| Crystal | Space group | Functional | Bulk modulus [GPa] |
|---|---|---|---|
| LaPt₂Au₃ intermetallic | No. 44 | r²SCAN | 148 |